DFT results

crystal & system & theory & remark & result \\
\hline
amorphous InGaZnO$_4$ with 6.9 OH groups/nm² & Si atom (in ClH2Si; bonded to 2 H and Cl, and to O of the surface) of reacted SiH2Cl2 (split into ClH2Si (on O) and Cl (on Ga)), adsorbate coverage of 0.86 per nm² & r2SCAN ΔSCF on r2SCAN+rVV10 geometries & not checked against measurements; one small patch, and a learned potential made the glass; the surface is metastable, as it has a lower form; other products may be lower & core-level Si 2p3/2 binding-energy shift (relative to Si bonded to 2 H and 2 Cl in gaseous SiH2Cl2) -2.07 eV; initial-state part of the Si 2p3/2 shift (relative to Si bonded to 2 H and 2 Cl in gaseous SiH2Cl2) -1.01 eV; final-state (screening) part of the Si 2p3/2 shift (relative to Si bonded to 2 H and 2 Cl in gaseous SiH2Cl2) -1.06 eV \\
α-cristobalite SiO2(101) with 4.9 single silanols per nm² & loss peak (mostly the O-H stretch of weakly hydrogen-bonded OH bonded to Si) in the infrared difference spectrum (after less before, reacting groups only, field normal to the surface, 20 cm-1 line width) of the step O-H* + SiMe2(NMe2)2 → O-SiMe2(NMe2)* + HNMe2, 1.6 nm² cell & r2SCAN+rVV10 & not checked against measurements; the product may have lower forms & infrared intensity lost (per cell, as that of one line of the same height) 30 km/mol \\